Simulation summary

optB88-vdW//rev-vdW-DF2 predicts that the elementary step cyclo[C(CHC)CCCHCH]* → cyclo[CCCCHCH]* + CHC* over Ru(10-15) (remark: the same calculation in rev-vdW-DF2 missed its lab check) has an activation barrier from the adsorbed reactant of 1.17 eV.
rev-vdW-DF2 predicts that the reaction SiH3CH3* → CH3* + SiH3* on Si-terminated TiSi(210) (axes b < c < a) (remark: this method missed its lab check) has an activation barrier from the adsorbed reactant of 1.14 eV and an energy of the transition state relative to the gas-phase reactant of -0.03 eV.
RPBE//rev-vdW-DF2 gives CHCHCHCC* → CHCHCH* + C2* on Al-terminated RuAl(100) (remark: the barrier may be too low, as DFT didn't follow the whole path) an activation barrier from the adsorbed reactant of 1.16 eV.
RPBE//rev-vdW-DF2 gives the reaction HCl* → Cl* + H* on Mo(110) precovered with 5.3 C per nm² (1.12 nm² cell) (remark: an adsorbed state may be short-lived; the layer has a lower arrangement that the search missed; the saddle is mainly another motion than the bond's breaking) an activation barrier from the adsorbed reactant of 0.00 eV.
rev-vdW-DF2 predicts that the O-transfer step from adsorbed CH2CHCH2O to the Rh(111) surface, CH2CHCH2O* → CH2CHCH2* + O* (remark: this method missed its lab check) has an activation barrier from the adsorbed reactant of 0.71 eV.
rev-vdW-DF2 predicts that 1,3-CHD* → cyclo[CCHCH2CH2CHCH]* + H* on the Co(0001) surface (chd: 1,3-cyclohexadiene) (remark: this method missed its lab check) has an activation barrier from the adsorbed reactant of 0.65 eV and an energy of the transition state relative to the gas-phase reactant of -1.12 eV.
r2SCAN+rVV10//rev-vdW-DF2 predicts that SiCl4(ads) → SiCl3(ads) + Cl(ads) on Si-terminated tetragonal WSi2(112) (remark: the same calculation in rev-vdW-DF2 missed its lab check; the saddle is mainly another motion than the bond's breaking) has an activation barrier from the adsorbed reactant of 0.55 eV and an energy of the transition state relative to the gas-phase reactant of 0.12 eV.
optB88-vdW//rev-vdW-DF2 predicts that AlClI* dissociation to AlI* + Cl* on the IrAl(110) surface exposing both Al and Ir (remark: the same calculation in rev-vdW-DF2 missed its lab check) has an activation barrier from the adsorbed reactant of 0.78 eV.
optB88-vdW//rev-vdW-DF2 gives the reaction AlH(Me-amd)* → AlH* + Me-amd* on Ir(111) (Me-amd: N,N'-dimethylacetamidinate) (remark: the same calculation in rev-vdW-DF2 missed its lab check; a bond is so stretched that an adsorbate may be little more than its pieces) an activation barrier from the adsorbed reactant of 0.72 eV.
optB88-vdW//rev-vdW-DF2 gives surface decomposition of MoOCl4* to MoCl4* + O* on the Si termination of Mo3Si(110) (remark: the same calculation in rev-vdW-DF2 missed its lab check) an activation barrier from the adsorbed reactant of 0.46 eV and an energy of the transition state relative to the gas-phase reactant of -3.04 eV.
r2SCAN+rVV10//rev-vdW-DF2 predicts that the reaction SiHBr2* → SiBr2* + H* on Si-terminated ZrSi2(021) (axes c < a < b) (remark: the same calculation in rev-vdW-DF2 missed its lab check) has an activation barrier from the adsorbed reactant of 0.40 eV.
RPBE//rev-vdW-DF2 gives CH3C(CH)O* dissociation into CH3CO* and CH* on W(110) an activation barrier from the adsorbed reactant of 0.52 eV.